| Formula | Space group | System | Theory | Remark | Result |
|---|---|---|---|---|---|
| Lu7Y8WO20(O2)6(03-2) slab | #1 | - | r²SCAN | may be polar | surface energy γ 0.91 J/m2 |
| Li2Ge2O5 | #37 | - | HSE06 | - | V/N 12.6 Å³/atom |
| TaSe3 | P21/m | (20-1) surface | r²SCAN+rVV10 | - | surface energy γ 0.28 J/m2 |
| orthorhombic BeSiN2 | Pna21 | - | QSGW | - | calculated VBM–CBM gap 8.31 eV |
| Zn3TeS2 | #9 | - | r²SCAN+rVV10 | - | bulk elastic modulus 69 GPa |
| Cu2GaAlSe2S2 | C2 | - | r²SCAN | - | bulk elastic modulus 78 GPa |
| Ba8Sr8ZrTi15O48(001) slab | #44 | another cut | r²SCAN | may be polar | surface energy γ 1.34 J/m2 |
| full-Heusler Fe2TaAl(110) slab | - | slab: large | RPBE | - | adsorption energy of CO calculated with the RPBE functional -2.19 eV |
| Gd3AlO6 | #36 | - | r²SCAN | - | shear modulus G 65 GPa; elastic modulus (E) 170 GPa |
| ScZr3N4(100) slab | #221 | - | r²SCAN | on the ScZrN2 side of (100), O next to Zr, H to N and Zr | Ea(H2O* dissociation, r2SCAN) 0.11 eV; DFT-r2SCAN transition-state energy for bond cleavage in H2O -0.56 eV |
| Ba2LaAg5Se6 | C2/m | (10-1) surface | r²SCAN+rVV10 | - | surface energy γ 0.58 J/m2 |
| Y2InGaGe | #26 | - | r²SCAN | - | ρ 6.39 g cm⁻³; signed distance to the hull of all other phases (positive above) -6 meV per atom; cohesive energy 4.28 eV/atom; density of states at the Fermi energy 0.29 per eV per atom |